First-principles data

Q: What does RPBE//r2SCAN+rVV10 give for the reaction SiH2Cl2(g) → SiH2Cl* + Cl* (dissociative adsorption; the two halves go to facing atoms of two dimer rows) at whichever two nearby dimer atoms give the lowest path (bare Ge and bare Ge) on unpassivated, adsorbate-free Ge(001) surface, 2×1 (2.56 nm² cell) (remark: not checked against measurements)?
A: The adsorption energy before reaction (negative if bound) is 0.39 eV and the reaction energy (from the separated reactants to the product) is -0.35 eV.

Q: What does RPBE//r2SCAN+rVV10 give for the reaction SiCl3CH3(g) → SiCl2CH3* + Cl* (dissociative adsorption; SiCl2CH3 goes to the C atom and Cl to the Si atom) at an atom of a step's edge and the lower terrace's nearest (bare C and bare Si) on stepped 4H-SiC(0001) surface with bilayer steps, H-terminated except at the reaction site (2.62 nm² cell) (remark: not checked against measurements)?
A: The adsorption energy before reaction (negative if bound) is 0.53 eV and the reaction energy (from the separated reactants to the product) is -0.78 eV.

Task: estimate the HSE06-D3(BJ)//r2SCAN+rVV10 with a ωB97M-V cluster correction result for the etch step (*O)(*Si)(*SiF)SiF + HF(g) → (*O)(*SiF)SiF2 + *SiH (HF breaking the Si-Si back bond; O inserted in one of its back bonds) on Si(100)-(2×1), with one F on each dimer atom (1.18 nm² cell) (remark: not checked against measurements).
Answer: adsorption energy before reaction (negative if bound) -0.39 eV and reaction energy (from the separated reactants to the product) -1.47 eV

Task: estimate the r2SCAN+rVV10 result for the etch step (*O)2Si(OH)2 + H3PO4(g) → (*O)Si(OH)2(OPO(OH)2) + *OH (H3PO4 breaking the Si-O back bond) on low-quartz SiO$_2$ (0001) surface covered with geminal silanols at 9.7 OH groups per nm² (1.44 nm² cell) (remark: not checked against measurements).
Answer: adsorption energy before reaction (negative if bound) -1.04 eV, reaction energy (from the separated reactants to the product) 0.01 eV and reaction energy (from the separated reactants to the product, at the best site found) -0.55 eV

Task: estimate the ωB97M-V//r2SCAN+rVV10 result for the reaction N-H* + GaMe3 → N-GaMe2* + CH4 (first ligand exchange) on β-Si$_3$N$_4$(0001) terminated with 6.0 NH$_2$ and 6.0 NH groups per nm² (1.50 nm² cell) (remark: not checked against measurements).
Answer: adsorption energy before reaction (negative if bound) -1.06 eV, reaction energy (from the separated reactants to the separated products) -0.92 eV, reaction energy (from the separated reactants to the adsorbed products, before desorption) -1.08 eV and desorption energy of the gaseous product 0.17 eV

Task: estimate the rev-vdW-DF2//r2SCAN+rVV10 result for the reaction SiH3CH3(g) + H* → SiH2CH3* + H2(g) (exchange with a surface group; the two bonds swap partners) at a surface Ge atom next to Si on 2×1-reconstructed silicon (001) surface passivated with hydrogen (2.36 nm² cell) (remark: not checked against measurements).
Answer: adsorption energy before reaction (negative if bound) -0.26 eV and reaction energy (from the separated reactants to the separated products) -0.40 eV

Task: estimate the rev-vdW-DF2//r2SCAN+rVV10 result for the etch step *Ga + *OH + HF(g) → *Ga-F + H2O(g) (HF turning OH into H2O) on GaN(10-10) with each topmost Ga capped by one OH and each topmost N by one H (0.99 nm² cell) (remark: not checked against measurements).
Answer: adsorption energy before reaction (negative if bound) -0.79 eV, reaction energy (from the separated reactants to the separated products) -0.22 eV, reaction energy (from the separated reactants to the separated products, at the best site found) -0.22 eV, reaction energy (from the separated reactants to the adsorbed products, before desorption) -0.67 eV and desorption energy of the gaseous product 0.45 eV

Q: What does rev-vdW-DF2//r2SCAN+rVV10 give for the reaction WCl5 → WCl4* + Cl* (dissociative adsorption) on pristine Ru(0001) surface (1.01 nm² cell) (remark: not checked against measurements)?
A: The adsorption energy before reaction (negative if bound) is -4.73 eV and the reaction energy (from the separated reactants to the product, at the best site found) is -5.34 eV.

Q: What does RPBE//r2SCAN+rVV10 give for the etch step CHF3(g) → CHF2 (on 1 O and 1 Zr) + F (on 2 Zr) (CHF3 breaking its C-F bond) on clean (-111)-oriented slab of monoclinic ZrO$_2$ (1.33 nm² cell) (remark: not checked against measurements)?
A: The adsorption energy before reaction (negative if bound) is 0.11 eV and the reaction energy (from the separated reactants to the product) is -1.24 eV.

Task: estimate the rev-vdW-DF2//r2SCAN+rVV10 result for the ligand transfer F* + Hacac → acac* + HF, which hands acac to a top Hf atom (originally bonded to 6 F) on HfF$_4$ in the amorphous phase (1.39 nm² cell) (remark: not checked against measurements; one site of one small amorphous model).
Answer: adsorption energy before reaction (negative if bound) -1.50 eV, reaction energy (from the separated reactants to the separated products) -0.62 eV, reaction energy (from the separated reactants to the adsorbed products, before desorption) -0.87 eV, desorption energy of the gaseous product 0.24 eV and reaction energy (from the separated reactants to the separated products, in the surface's lowest form found) -0.79 eV